DFT results

1. O3Pd2 (#64): r2SCAN crystal density 7.88 g/cc, energy of cohesion 3.81 eV atom⁻¹, density of states at the Fermi level 0.173 per eV per atom
2. NaIn3 (Pm-3m), (100) surface: r2SCAN specific surface energy 0.4 J m-2